According to optB88-vdW//rev-vdW-DF2, the reaction Mo(N(CH3)2)4(g) + 7/4 CH3OH(g) → Mo(s) + HN(CH3)2(g) + 7/4 CO(g) + 3/2 N2(g) + 6 CH4(g) (remark: this method missed its lab check, putting depositions too far uphill) has a reaction energy (electronic) of -2.04 eV, a free energy change of the reaction at 200 °C, 1 bar of each gas of -7.63 eV, a free energy change of the reaction at 300 °C, 1 bar of each gas of -8.66 eV and a free energy change of the reaction at 400 °C, 1 bar of each gas of -9.68 eV.